DFT results

1. Mg4N2Se (Cmcm): PET-OMat-S (machine-learned potential) lowest zone-centre optic mode frequency (negative when imaginary) 99.82 cm^-1, mean phonon thermal conductivity κph at a temperature of 300 K 3.282 W m⁻¹ K⁻¹, average lattice thermal conductivity of the isotopically pure crystal at room temperature 3.328 W m⁻¹ K⁻¹
2. LiNaAl2S4 (I-4), lattice fixed to that of LiAgAl2S4: PBEsol lowest zone-centre optic mode frequency (negative when imaginary) 87.89 cm^-1, average ε∞ 4.264, long-wavelength index of refraction (isotropic average) 2.065, birefringence Δn (ne − no) 0.053
3. SrZrTeO6 (P312): r2SCAN electron effective mass m* 0.58 mₑ
4. Ga7AlN4P4 (P3m1): PBEsol (remark: without LO-TO splitting) highest Γ-point phonon frequency 623 cm^-1
5. SrYAuSe3 (Cmcm): HISS (remark: doubtful) electron effective mass m* 0.77 mₑ
6. Ca4SnN4 (P-1): PBEsol (remark: doubtful) hole conductivity effective mass (directional harmonic mean) 2.897 mₑ
7. MgCdO2 (R-3m): PET-OMAD-S (machine-learned potential) mean phonon thermal conductivity κph at a temperature of 300 K 7.645 W m⁻¹ K⁻¹, κph(300 K) perpendicular to the c axis 7.913 W m⁻¹ K⁻¹, c-axis κ_lat at room temperature 7.108 W m⁻¹ K⁻¹, average lattice thermal conductivity of the isotopically pure crystal at room temperature 7.819 W m⁻¹ K⁻¹
8. Au2InAlS2Se2 (C2), (010) biaxial strain, ε = -2%: HSE06 theoretical smallest direct gap 2.806 eV
9. RuPd (R-3m): r2SCAN (remark: doubtful) intrinsic resistivity at 300 K 16.8 μΩ cm
10. MgO (Fm-3m), -1% uniaxial strain along [001]: CAM-B3LYP theoretical smallest direct gap 10.02 eV; vs experiment: unstrained MgO (Fm-3m): band gap 7.7 eV (direct, optical)
11. Mo4VRu (P4/mmm): r2SCAN ρ_calc 9.923 g cm⁻³, average nearest-neighbour interatomic distance 2.674 Å, unit-cell parameter a 3.097 Å, unit-cell edge length c 9.351 Å, average nearest-neighbor distance at the 14-coordinate Mo site 2.864 Å
12. Ti2Au (I4/mmm): r2SCAN E_form -0.38 eV atom⁻¹
13. W2TiMoSe8 (Pmm2): rVV10 (remark: without LO-TO splitting) highest Γ-point phonon frequency 309 cm^-1
14. WSeTe (C2/m), -1% biaxial strain in the (100) plane: r2SCAN+D3(BJ) lowest zone-centre optic mode frequency (negative when imaginary) 104.3 cm^-1
15. TiRu3 (Pm-3m): optB88-vdW lowest zone-centre optic mode frequency (negative when imaginary) 129.2 cm^-1
16. CaSbAsO6 (P312): r2SCAN ρ_calc 4.936 g cm⁻³, average nearest-neighbour interatomic distance 1.922 Å, unit-cell parameter a 5.055 Å, unit-cell edge length c 5.058 Å, average nearest-neighbor distance at the 6-coordinate Ca site 2.391 Å
17. Ta4AuC2P (P-6m2): PET-OMat-S (machine-learned potential) volume per atom 14.3 Å3/atom
18. TiReSeTe3 (P3m1): r2SCAN (remark: doubtful) magnetization M 0.07 μ_B/atom
19. Ru2Ge3 (P-4c2), (001) biaxial strain, ε = -1.5%: PBEsol theoretical smallest direct gap 0.458 eV; vs experiment: unstrained Ru2Ge3 (high-temperature, P-4c2): band gap 0.34 eV (thermal gap)
20. Cu3BiTe4 (C2/m): HSE06 theoretical bandgap energy 0.00 eV
21. Hg2Zn3S2Te3 (Imm2): r2SCAN volume per atom 27.2 Å3/atom
22. Ga4TeSeS2 (Cm): HSE06+D3 theoretical bandgap energy 1.83 eV
23. PtZn3 (I4/mmm): N12 DOS within ~0.2 eV of EF 0.226 states/eV per atom, mean carrier speed at the Fermi energy 9.723 10⁵ m/s
24. scheelite-type HfSiO4 (I41/a), +1.2% biaxial strain in the (110) plane: PBEsol lowest zone-centre optic mode frequency (negative when imaginary) 141.0 cm^-1, average ε∞ 4.375, long-wavelength index of refraction (isotropic average) 2.092; vs experiment: unstrained HfSiO4 (phase not stated): electronic permittivity 3.8